Computed values

Calculations on the gas-phase silylation RhH(CO)4 + Si2H6 → Rh(SiH3)(CO)4 + SiH4 with PBE0-D3(BJ)//ωB97X-D3(BJ) (remark: not checked against measurements) yield an enthalpy change from reactants to products at 298 K of -38.9 kJ mol⁻¹.

Calculations on the gas-phase reaction SnMe3(hmds) → SnMe3 + hmds (hmds: bis(trimethylsilyl)amido) with ωB97M-V//PBE0-D3(BJ) (remark: not checked against measurements) yield a bond dissociation enthalpy, ΔH_298 of 351.1 kJ mol⁻¹, a ΔG_rxn at 298 K and 1 bar of 285 kJ mol⁻¹, a ΔG_rxn at 500 K and 1 bar of 241 kJ mol⁻¹ and a ΔG_rxn at 700 K and 1 bar of 197 kJ mol⁻¹.

With r²SCAN ΔSCF, we obtain for a Ga atom (with a share of the trapped electrons; neighbours O at 1.87, 1.93 and 1.98 Å; nearest metal Zn at 2.39 Å; 4.47 Å from the defect) at interstitial H (charge -1; as a hydroxyl; nearest metals Ga at 2.4 Å, Zn at 2.5 Å, Zn at 2.6 Å, In at 2.7 Å and In at 2.8 Å) in InGaZnO4 (amorphous, quench rate = 3 K/ps) (remark: not checked against measurements; a learned potential made the glass; metals trap two of the electrons, and in HSE06 such forms are almost never as stable as charge +1; includes a lasting rearrangement of the glass; without the cell's charged background, about 0.2 eV higher per unit of positive charge) a core-electron binding energy shift ΔCEBE of Ga 2p from the Ga mean in the defect-free film of -0.07 eV.

With HSE06 on r²SCAN+rVV10 geometries, we obtain for tetragonal (P42/nmc) ZrO2 co-doped with 12.5 at.% Lu and 12.5 at.% Nb (cation basis) (cell and ions relaxed to zero stress, single Zr24Lu4Nb4O64 SQS cell) (remark: not checked against measurements) a calculated bandgap (counting any defect levels) of 4.8 eV.

With r²SCAN, we obtain for an O atom (neighbours Zn at 1.97 Å (which has 4 O), Zn at 2.05 Å (6 O), In at 2.08 Å (6 O), In at 2.09 Å (5 O)) in amorphous InGaZnO_x (In/Ga/Zn molar ratio 2/3/1) (non-defective cell, melt-quench realization 1) (remark: not checked against measurements; a learned potential made the glass) an initial-state O 1s binding energy relative to the average for oxygen in the defect-free film of -0.49 eV.

With RPBE//rev-vdW-DF2, we obtain for *SiClCH2CHCH2 → *CH2CHCH2 + *SiCl on the Si-terminated (111) facet of NiSi2 a transition-state energy relative to the adsorbed reactant of 0.53 eV.

With transition-state theory on r²SCAN+rVV10, we obtain for H2 adsorbed on a full inhibitor layer of 3-hexyne (bound by hexyne + H* → C6H11*; 2.8 per nm²) on Cu2O(100) slab with 5.6 bridge-bonded OH per nm² (native Cu oxide model) (1.43 nm² supercell) (remark: this method missed its lab check on layers' densities and losses) a log10 k_des (k_des in s⁻¹) for desorption of the intact molecule at 450 °C of 13.1.

With r²SCAN+rVV10, we obtain for the reaction AlMe3 → C3H8Al* + H* (by C-H scission; AlMe3 = trimethylaluminium) at a full inhibitor layer of aniline (bound by aniline → C6H6N* + ½ H2; 1.9 per nm²) on bare Ru(0001) (1.57 nm² cell) (remark: not checked against measurements; an unconfirmed saddle; other bonds change too) a transition-state energy relative to the separated reactants of -1.27 eV, an energy barrier with respect to the adsorbed state of 0.29 eV and a change in transition-state energy due to the inhibitor (inhibited − uninhibited, most favorable site on each) of 0.44 eV.

Calculations on SiH4 on bare beta-Si3N4(0001) (adsorbed as the whole molecule, 0.67 per square nanometre) with CCSD(T)-corrected RPA+rSE//r²SCAN+rVV10 (remark: not checked against measurements; the surface is metastable, as it has a lower form; at best metastable, as a reacted form is lower in r2SCAN+rVV10) yield a ΔE_ads (negative means binding) of -0.86 eV.

Calculations on (cyclopentadienyl)trimethoxohafnium adsorbed on a full inhibitor layer of bis(dimethylamino)dimethylsilane (bound by SiMe2(NMe2)2 + H* → SiC4H12N* + C2H7N; 2.1 per nm²), less one molecule per cell, on amorphous SiO2 with 4.1×10¹⁴ OH/cm² (1.45 nm² supercell) with ωB97M-V//r²SCAN+rVV10 (remark: not checked against measurements; one patch of a glass that a learned potential made; the reference layer relaxed to a lower form; the slab has a lower form) yield an adsorption energy for molecular (undissociated) adsorption, negative if favorable of -0.98 eV.

Calculations on Al3AuLa in #107 (r²SCAN geometry) with PBEsol + Boltzmann transport with a constant mean free path (remark: the same calculation in r2SCAN missed its lab check) yield a normal Hall coefficient at 295 K (low field along a, negative for n-type conduction) of 3.60 ×10⁻¹⁰ m³/C, a weak-field ordinary Hall constant at 295 K for a c-axis field (positive if hole-like) of 4.43 ×10⁻¹⁰ m³/C and a direction-averaged initial slope dρ_H/dB of the ordinary Hall resistivity at 295 K (negative if electron-like) of 3.88 ×10⁻¹⁰ m³/C.

Calculations on the Si–As pair (neutral atoms, isolated) (pair potential normalized to the Coulomb repulsion of the bare nuclei, lowest electronic state obtained) with scalar-relativistic r²SCAN (remark: not checked against measurements) yield a screening function at r = 0.5 Å of 0.0698, a screening function at r = 0.6 Å of 0.0479, a screening function at r = 0.7 Å of 0.0319, a screening function at r = 0.8 Å of 0.0218, a screening function at r = 0.9 Å of 0.0154 and a screening function at r = 1 Å of 0.0112.

With scalar-relativistic Hartree-Fock, we obtain for the Cl–Co pair (neutral atoms, isolated) (CM-frame energies, classical scattering off the repulsive wall of the lowest electronic state found) (remark: not checked against measurements) a momentum-transport cross section for collisions at 100 eV of 3.07 Å², a momentum-transport cross section for collisions at 300 eV of 1.79 Å², a momentum-transport cross section for collisions at 1000 eV of 0.937 Å² and a momentum-transport cross section for collisions at 3000 eV of 0.442 Å².

Calculations on an added hydrogen atom in amorphous Ti35Si22N43 (before zero-point correction, for one supercell, atom in its lowest-energy position 1.84 Å, 1.84 Å and 1.93 Å from three nearby Ti atoms) with PBEsol on rescaled r²SCAN geometries (remark: not checked against measurements; a learned potential made the glass) yield a ΔE_sol per atom from H2(g) at the lowest-energy site of -0.32 eV.

With r²SCAN-D4/SMD//B3LYP-D4, we obtain for H2O2-mediated oxidation of the SiGe model compound SiH(GeH3)2–H at the Si–H bond in water (explicit solvation by 3 extra waters, 1 molar etchant, oxidation in more than one elementary step) (remark: this method missed its lab check; the change with temperature is unreliable) a per-bond log10 TST rate (rate in s⁻¹) for 1 M etchant at T = 80 °C of -3.4.

Calculations on the reaction Ru(tmm)(CO)3 → Ru(tmm)(CO)2* + CO (Ru(tmm)(CO)3 = tricarbonyl(trimethylenemethane)ruthenium) at a full inhibitor layer of butanethiol (bound by BuSH + OH* → C4H9S* + H2O; 3.0 per nm²) on hydroxylated monoclinic ZrO2(-111) facet bearing 4.5 bridging OH groups per square nanometer (1.33 nm² supercell) with optB88-vdW//r²SCAN+rVV10 (remark: not checked against measurements) yield a reaction energy before product desorption, relative to the separated reactants of 0.85 eV.

Calculations on wurtzite Ga0.75Sc0.25N with La on 4.17% of the cation sites (stress-free, one quasi-random Ga34Sc12La2N48 cell, single domain) with r²SCAN (remark: the same calculation in r2SCAN+rVV10 missed its lab check) yield a piezoelectric charge coefficient (d33) of 9.9 pm/V, a piezoelectric charge coefficient (d31) of -4.0 pm/V, a piezoelectric charge coefficient (d15) of -4.2 pm/V and a film piezoelectric modulus d33,f under substrate clamping, along c of 6.23 pm/V.

Calculations on CoH(PF3)3_ads on cobalt (0001) with optB88-vdW//rev-vdW-DF2 (remark: the same calculation in rev-vdW-DF2 missed its lab check; some starts fell apart, so it may be short-lived) yield an energy of formation from Co(s), HF(g), PH3(g) and H2(g) of -8.05 eV.

Calculations on the gas-phase reaction CH3CH2SH + Si(O)(OSiH3)3 → CH2CH2SH + Si(OH)(OSiH3)3 (second reactant: a molecular model of a non-bridging oxygen, which is an Si-O radical; surface modeled: silica) with PBE0-D3(BJ)//ωB97X-D3(BJ) (remark: not checked against measurements) yield a Δ‡H at 298 K (doublet PES, referenced to separated reactants) of -29.2 kJ mol⁻¹.

Calculations on the polar Pca2₁ phase of HfO2 with 3.12 cat.% Ba and compensating vacancies on 1.56% of O sites (single-domain (111) epitaxial film at +2% in-plane biaxial strain, single Hf31BaO63 SQS, 1 ∥ long axis, 3 ∥ polarization defined relative to the fluorite phase) with PBEsol (remark: not checked against measurements) yield a second-order elastic constant C11 of 288 GPa, a second-order elastic constant C22 of 346 GPa, a second-order elastic constant C33 of 350 GPa, a second-order elastic constant C23 of 106 GPa, a second-order elastic constant C13 of 78 GPa and a second-order elastic constant C12 of 102 GPa.

With ωB97M-V/C-PCM//B3LYP-D4, we obtain for the aqueous cleavage of the Si-N bond of Si(NHSiH3)(OH)2-NHSiH3 (a cluster model of silicon nitride) by water (helped by H3PO4) (3 further explicit waters, etchant at 1 mol/L, associative path) (remark: this method missed its lab check; in ωB97M-V/SMD it lies below a neighboring minimum, so is no barrier from that side) a Gibbs free energy of the second transition state (H transfer) relative to the separated reactants at 25 °C of 28.2 kJ mol⁻¹.

With r²SCAN, we obtain for Ti at Hf's lattice site in an m-HfO2(010) stack between TiN(001) electrodes (10.6 angstrom from the electrode's outer atomic plane at interface no. 1, inside monoclinic HfO2, bonding partners 7 O, 9.4×10¹³ per square centimetre) (remark: one site in one model; a level is partly filled, so the charge isn't a whole one) a number of electrons transferred from the defect to the electrode (Bader) of -0.42 and a Bader charge of the Ti atom of 2.07 e.

With RPBE//rev-vdW-DF2, we obtain for CCN adsorbed on Ir(211) (remark: the same calculation in rev-vdW-DF2 missed its lab check) a formation energy w.r.t. CH4(g) + NH3(g) + H2(g) of 4.38 eV.

Calculations on bis(cyclopentadienyl)ruthenium adsorbed on a full inhibitor layer of ethanol (bound by EtOH → C2H5O* + ½ H2; 6.7 per nm²), less one molecule per cell, on bare TiN(100) (1.78 nm² cell) with transition-state theory on optB88-vdW//r²SCAN+rVV10 (remark: not checked against measurements; its electronic state is in doubt; with estimated vibrations) yield an Arrhenius Ea for molecular desorption at 250 °C of 0.76 eV, a log10 k_des (k_des in s⁻¹) for desorption of the intact molecule at 150 °C of 7.2, a log10 k_des (k_des in s⁻¹) for desorption of the intact molecule at 250 °C of 8.9 and a log10 k_des (k_des in s⁻¹) for desorption of the intact molecule at 350 °C of 10.1.